First-principles data

| crystal | system | functional | remark | C_Q(¹⁷O) [MHz] |
|---|---|---|---|---|
| amorphous InGaZnO₄ generated with a cooling rate of 270 K/ps | O atom (bonded to 2 In and 2 Ga at 1.88 to 2.35 Å), non-defective cell, melt-quench realization 6 | r2SCAN with semicore states | such values missed their lab check; a learned potential made the glass | 3.54 |